DFT results

crystal & system & functional & remark & result \\
\hline
P solute at the Ir(111)∥BLG coincidence-lattice interface & one solute atom per 0.83 nm², matched at 13:16 surface cells, rotated by 13.9°, graphene strained by -0.5% and -0.5% & RPBE+D4 & not checked against measurements; an idealized interface, with no sites tried inside the graphene; its dispersion energy is unsure; its electronic state is unsure & E_seg at the most favorable segregation site, relative to a substitutional site in bulk Ir (negative if bound) -1.87 eV \\
Ru at the Σ5 (001) twist grain boundary in fcc Ir & one solute atom per 0.74 nm² & RPBE & the same calculation in r2SCAN missed its lab check & E_seg at the most favorable segregation site, relative to a substitutional site in bulk Ir (negative if bound) -0.04 eV \\
Mo at the Ir(111)‖3C-SiC(111) coincidence interface, SiC being Si-terminated & one solute atom per 0.77 nm², matched at 4:3 surface cells, rotated by 30°, SiC strained by 1.9% and 1.9% & RPBE & not checked against measurements; an idealized interface, with no sites tried inside the SiC & E_seg at the most favorable segregation site, relative to a substitutional site in bulk Ir (negative if bound) -0.05 eV \\
Al at the coincidence interface of Ir(111) with N-terminated WC-type TaN(0001) & most stable interstitial site, one solute atom per 1.02 nm², matched at 16:13 surface cells, rotated by 13.9°, TaN strained by 2.7% and 2.7% & r²SCAN & not checked against measurements; an idealized interface, with no sites tried inside the TaN & ΔE_seg (bulk Ir substitutional reference, negative = exothermic segregation) -0.55 eV \\